First-principles data

When PdBa₄O₆ (No. 167) is calculated with HSEsol, the calculated minimum vertical gap between the valence and conduction bands is 2.99 eV, the calculated SOC-corrected band gap is 2.97 eV, the volumetric mass density is 6.78 g cm⁻³ and the energy above the lowest-energy combination of other phases is -12 meV per atom.